First-principles data

TiPtS4 [P-3m1]
functional: rev-vdW-DF2
ρ_calc: 5.431 g cm⁻³
average distance from each atom to its closest neighbor: 2.415 Å
a-axis lattice constant: 3.490 Å
unit-cell parameter c: 10.76 Å
mean distance between the titanium site and the 6 closest atoms: 2.445 Å

Hf3TaSi8 (hafnium tantalum silicide) [C222], in the Ti3TaSi8 lattice
functional: r²SCAN
mean density of states in a window of roughly ±0.4 eV centred on EF: 0.194 states/eV per atom